Simulation summary

cubic diamond (carbon), substitutional Fe, charge +1, spin 1/2, about D2d symmetry, nucleus: C with 4 C at 1.51 to 1.55 Å, 2.54 Å from the atom with the most spin, mean of 4 alike by hybrid DFT (HSE06) => principal ¹³C hyperfine value (smallest in size) 16.7 MHz, principal ¹³C hyperfine value (middle in size) 16.7 MHz, principal ¹³C hyperfine value (largest in size) 24.7 MHz, core-polarization part of the isotropic ¹³C hyperfine coupling -1.58 MHz
4H-carborundum, antisite Si on the C sublattice paired with antisite Si on the C sublattice, 4H polytype, charge +1, spin 1/2, on the hexagonal site of C and the hexagonal site of C, about Cs symmetry, nucleus: C with 4 Si at 1.81 to 1.91 Å, 3.23 Å from the atom with the most spin by hybrid DFT (HSE06) => principal ¹³C hyperfine value (smallest in size) -1.43 MHz, principal ¹³C hyperfine value (middle in size) -2.07 MHz, principal ¹³C hyperfine value (largest in size) 5.29 MHz, core-polarization part of the isotropic ¹³C hyperfine coupling -2.13 MHz
β-gallium sesquioxide, O-site C paired with Ga-site Ge, charge 0, spin 1/2, on the Ga site with 4 O at a mean 1.84 Å and the O site with 3 Ga at a mean 1.87 Å, about C1 symmetry, nucleus: C with 1 Ge at 1.83 Å and 2 Ga at 1.89 to 1.93 Å, part of the defect and with the most spin by hybrid DFT (HSE06) => principal ¹³C hyperfine value (smallest in size) 15.7 MHz, principal ¹³C hyperfine value (middle in size) 16.2 MHz, principal ¹³C hyperfine value (largest in size) 229 MHz, core-polarization part of the isotropic ¹³C hyperfine coupling -82.6 MHz